DFT results

According to RPBE on rescaled r²SCAN geometries, an extra Ar atom in amorphous WN (in one cell, at the most stable site, with nearby atoms W 2.54, N 2.64, N 2.68, N 2.69, W 3.02, W 3.19 Å away, without zero-point energy) (remark: not checked against measurements; a most stable site has a host atom moved to another place, and a lower one may have been missed; a learned potential made the glass) has an Es at the lowest-energy site per atom, relative to gas-phase Ar of 3.01 eV. At the RPBE on rescaled r²SCAN geometries level, an additional N atom in a-TaC (average over simulation cells, zero-point energy not included) (remark: not checked against measurements; the glass itself settled at a site, which makes this unsure; a cell of the glass isn't fully settled; a most stable site has a host atom moved to another place, and a lower one may have been missed; a site's energy may be too low, if the glass itself settled; a learned potential made the glass) shows an E_sol (most stable site, per atom, vs. N2 gas) of -1.32 eV.